Calculated properties

Task: estimate the RPBE//r2SCAN+rVV10 result for the reaction HBr(g) → HBr(surface, split or whole) on HBr-covered rutile SnO2(110) (1.6 HBr/nm², initially bare) (1.29 nm² surface cell) (remark: not checked against measurements; sensitive to the slab's thickness).
Answer: mean reaction energy (from zero up to this coverage) -1.66 eV and mean reaction energy (from 0.8 per nm² up to this coverage) -1.68 eV